Computed values

Q: What does HSE06 hybrid DFT give for Ga3Ba2Ge [No. 191]?
A: The computed band gap is 0.00 eV.